Simulation summary

Crystal; Symmetry; Functional; Refractive index at long wavelengths; Electronic permittivity; Refractive index at 589 nm; Birefringence at long wavelengths; Birefringence at 589 nm; Onset of direct absorption at 1 per μm [eV]
Nb3SIBr3Cl3; No. 156; r2SCAN+rVV10 shifted to the HSE06 gap; 2.59; 6.72; 2.45; 0.397; 0.237; 1.68